According to rev-vdW-DF2, Mo(CO)₆/t-MoSi₂(112) (Si-terminated) (remark: some starts fell apart, so it may be short-lived) has a shortest bond from adsorbate Mo to surface Si of 2.73 Å, a shortest bond from adsorbate C to surface Si of 1.85 Å, a shortest bond from adsorbate O to surface Si of 1.74 Å, a longest Mo-C bond length within the adsorbate of 2.33 Å and a longest C-O bond length within the adsorbate of 1.39 Å. According to rev-vdW-DF2, Mo(cyclo[CCHCHCHCHCH])(C6H6) adsorbed on Si-terminated Mo5Si3(110) has a shortest bond from adsorbate Mo to surface Si of 2.46 Å, a shortest bond from adsorbate Mo to surface Mo of 2.85 Å, a shortest bond from adsorbate C to surface Mo of 2.24 Å, a longest Mo-C bond length within the adsorbate of 2.57 Å and a longest C-C bond length within the adsorbate of 1.45 Å.